Calculated properties

Calculations on the Cu interstitial (Cu_{i}) in alpha-Al2O3 in R-3c (μ_tot(q = +2) = 1 μB, μ_tot(q = +1) = 0 μB) with HISS (remark: such values missed their lab check) yield a vertical luminescence energy for conduction-band electron capture, initial defect charge +2 of 4.40 eV, a vertical defect-to-conduction-band transition energy, initial charge +1 of 7.57 eV, a vertical photoluminescence energy for hole capture at charge +1 of 1.87 eV and a vertical hole photoionization energy of the defect in charge state +2 of 5.05 eV.
With LDA, we obtain for scandium and tungsten co-doped Hf0.5Zr0.5O2, monoclinic P21/c polymorph, 12.5% and 6.25% of cation sites respectively (σ = 0, single SQS configuration, Hf13Zr13Sc4W2O64) (remark: not checked against measurements) a min(apc, bpc, cpc) of 5.046 Å, a middle pseudocubic lattice parameter of 5.142 Å and a longest pseudocubic lattice parameter of 5.199 Å.
Calculations on the ligand transfer F* + AlCl(CH3)2 → Cl* + AlF(CH3)2, which hands Cl to a top In atom (originally bonded to 3 O and 3 F) on fluorine-terminated bixbyite-type In2O3(111) with a F surface density of 3.4 nm⁻² (cell area 1.78 nm²) with HSE06-D3(BJ)//r2SCAN+rVV10 (remark: r2SCAN+rVV10 missed its lab check on barriers; a higher saddle may lie on the way; a lower path may exist; a more strongly bound state lies off this path; the reagent may bind far more strongly at the surface's O; the saddle may be that of another motion) yield a maximum energy climb along the path through desorption, from any state to a later one of 2.28 eV.
With ωB97M-V/SMD//B3LYP-D4, we obtain for the aqueous cleavage of the Si-Si bond of Si(OH)-Si at a corner of a ten-atom cage cut from silicon and capped with H, as on a (111) face (a cluster model of silicon) by water (helped by NH3) (with 3 extra water molecules treated explicitly, 1 mol L⁻¹ etchant, direct pathway involving no adduct) (remark: this method missed its lab check) a Δ‡G at 25 °C (greatest increase from the reactants or any preceding local minimum) of 57.3 kJ mol⁻¹, a log10 of the Eyring rate constant per bond (s⁻¹) at 25 °C and 1 M etchant of 2.8 and a base-10 logarithm of the second-order rate constant per bond in L/(mol·s) from the Eyring equation at 25 °C and infinite dilution of 2.8.
With HSE06 (partly with r2SCAN force constants) + T-matrix, we obtain for substitutional N on the O site (NO) in β-Ga2O3 (O site (CN = 3, incl. 2 Ga_tet), net charge +1, relaxed geometry with off-site N) (remark: not checked against measurements; the defect's scattering is probably a little low; a charged defect's resonance can depend on the cell's size) a lowest phonon scattering resonance frequency (sharp or broad) from phase-shift analysis of 4.2 THz.
With r2SCAN, we obtain for an O atom (neighbours Zn at 2.09 Å (which has 4 O), In at 2.11 Å (5 O), In at 2.16 Å (5 O), In at 2.21 Å (6 O)) in amorphous In-Zn-O with In:Zn = 5:1 (pristine structure from quench run 6) (remark: not checked against measurements; a learned potential made the glass) an initial-state O 1s binding energy relative to the average for oxygen in the defect-free film of 0.56 eV.
With r2SCAN+rVV10, we obtain for the band of the O-H stretch of OH bonded to Hf (the higher in wavenumber of 2 such; one mode per cell) at the reacting site after the step Hf-O-H* + Ti(OMe)4 → Hf-O-Ti(OMe)3* + MeOH (earlier: HfCl4 binds at O-H and loses Cl as HCl, then H2O replaces the grafted group's Cl with OH, releasing HCl (three times)) on α-cristobalite SiO2(101) with 4.9 single silanols per nm² (1.6 nm² cell) (remark: such values missed their lab check in r2SCAN+rVV10; the product may have lower forms) a harmonic wavenumber of 3892 1/cm, a band position with Morse anharmonic correction of 3707 1/cm and a harmonic wavenumber with deuterium substituted for hydrogen of 2836 1/cm.
With transition-state theory with Eckart tunneling on PW6B95-D3(BJ)//ωB97X-D3(BJ), we obtain for the gas-phase reaction NbF5 + PH3 → Nb(PH2)F4 + HF (remark: the same calculation in ωB97M-V missed its lab check on rates) a log10 rate constant (cm3 molecule-1 s-1, 100 °C, high-P limit) of -30.2, a log10 rate constant (cm3 molecule-1 s-1, 200 °C, high-P limit) of -26.6, a log10 rate constant (cm3 molecule-1 s-1, 300 °C, high-P limit) of -24.2 and a log10 rate constant (cm3 molecule-1 s-1, 400 °C, high-P limit) of -22.5.
Calculations on Cl on C's site next to P on C's site in 4H-SiC in P63mc (4H polytype, charge 0, on the C site with 4 Si at 1.88 to 1.90 Å and the C site with 4 Si at 1.89 Å, atom: Si with 2 C at 1.81 Å, 1 P at 2.10 Å and 2 Si at 2.42 to 2.43 Å, 2.1 Å from the defect) with PBEsol ΔSCF on r2SCAN geometries (remark: such values missed their lab check; the frozen core may make Si's shifts 10 to 20% too large) yield a Si 2p core-level shift relative to the same site in the perfect crystal of -1.07 eV and a ΔEB(Si 2p) relative to the perfect-crystal Si site average of -1.05 eV.
With r2SCAN, we obtain for an extra Au atom in amorphous La2O3 (charge +3, Fermi level at mid-gap, mean over cells' lowest sites) (remark: not checked against measurements; a learned potential made the glass; the glass settled further in some cells) an incorporation energy with respect to bulk Au of 3.68 eV and a solution energy relative to a free Au atom of 0.25 eV.
With r2SCAN+rVV10, we obtain for wz-ZnO:Na,Ga with 16.7% Na and 16.7% Ga as percentages of all cation sites (σ = 0, Zn32Na8Ga8O48 SQS (one configuration), homogeneous P reversal, wurtzite → h-BN-like → inverted wurtzite) (remark: this method missed its lab check; real films switch at far lower fields) an intrinsic coercive field from max. dE/dP along the path, forward switching of 13.5 MV/cm and a backward-switching intrinsic Ec, from the steepest gradient of the energy–polarization path of 13.7 MV/cm.
With HSE06, we obtain for Ti on Hf's site next to interstitial H in HfO2 in Pca21 (charge -3, spin 1, about C1 symmetry, nucleus: O with 2 Hf at 1.99 to 2.06 Å and 1 Ti at 2.21 Å, 2.21 Å from the atom with the most spin) (remark: the electron may be partly the host's own) a ¹⁷O hyperfine coupling (Axx + Ayy + Azz)/3 of 1.56 MHz, a ¹⁷O anisotropic hfi parameter (A∥ − a)/2 of -0.65 MHz, a quadrupolar coupling constant χ of oxygen-17 of 1.31 MHz, an EFG asymmetry parameter η of 0.74, an atomic spin population (Voronoi partitioning) of 0.035 electrons and a p contribution to the site's PAW-sphere spin magnetisation of 0.002 electrons.
Calculations on an O atom (bonded to N) of intact adsorbed Co(CO)3(NO) on (2×2)-O_hcp/Ru(0001) at θ_O = 0.25 (at a coverage of 0.99/nm²) with r2SCAN ΔSCF on r2SCAN+rVV10 geometries (remark: not checked against measurements) yield an O 1s BE shift (after adding the work function of the surface without adsorbates, reference: O attached to N in Co(CO)3(NO) vapor) of -2.46 eV, an O 1s BE shift, initial-state part (adsorbate-free surface WF added, reference: O bonded to N in gas-phase Co(CO)3(NO)) of 0.39 eV and an O 1s BE shift due to final-state effects, referenced to O bound to N in Co(CO)3(NO) vapor (WF of the adsorbate-free surface added to the BE) of -2.85 eV.
Calculations on an O atom (neighbours Ga at 1.82 Å (which has 5 O), Ga at 1.94 Å (5 O), In at 2.18 Å (6 O)) in amorphous InGaZnO4 (cooled at 270 K/ps) (defect-free, quenched sample 5, rearranged to a lower form, 1 eV broadening, energy scale calibrated to ZnO's measured peak) with LAK with a full core hole on r2SCAN geometries (remark: not checked against measurements; a learned potential made the glass) yield an O K-edge absorption cross section at the 1st of 3 peaks of 0.97 Mb, an O K-edge XAS intensity at the top of peak 2 of 3 (as a cross section) of 0.85 Mb and an O K-edge XAS peak height (absolute cross section, 3rd of 3 peaks) of 0.74 Mb.
Calculations on CH3N(C)CHCH(O)N(CH2)CH3 on Co(0001) with optB88-vdW//rev-vdW-DF2 (remark: the same calculation in rev-vdW-DF2 missed its lab check) yield a ΔE_form (ref. CH4(g), NH3(g), H2O(g), H2(g)) of 6.89 eV.
With PBEsol, we obtain for a lone Al adatom at a step of Rh(100) whose edge runs along a close-packed row an E_step − E_terrace (adatom at the lower step edge) of -0.427 eV.